- tetragonal PdErAsP [P4/nmm, no. 129], (1 0 0) slab, 3.9 Å film: MACE-MPA-0 (machine-learned potential) surface formation energy 1.00 J/m2
- rhombohedral Zn2RhBa [R3m, no. 160], (11-20) slab, 4.4 Å film: r²SCAN surface formation energy 0.73 J/m2